With PBEsol, we obtain for Ag1 Al2 Ga1 Zn1 (I4mm) a density of states within about 0.2 eV of the Fermi energy of 0.261 states/eV per atom, a Drude ħω_p (rms average over x, y and z) of 6.422 eV, a ħω_p,ab of 7.361 eV, a c-axis Drude plasma frequency of 3.918 eV, an orientationally averaged ρλ figure of merit of 13.02 10⁻¹⁶ Ω m² and a resistivity–mean free path product in the basal plane of 9.992 10⁻¹⁶ Ω m². With r2SCAN+SOC, we obtain for C1 Ge2 Sn1 (R3m) (biaxial ε∥ = +1%, (0001) plane) a density of states within about 0.2 eV of the Fermi energy of 0.045 states/eV per atom.